DFT results

According to DFT (LDA), a sheet of lead diiodide (in-plane ε_xx = ε_yy = +0.5%) has a hole effective mass (harmonic mean over directions) of 0.948 m₀.
According to BEEF-vdW, C8H2Cl4O4 (C2/m) (at 1.5 GPa) has a hole effective mass (harmonic mean over directions) of 3.977 m₀.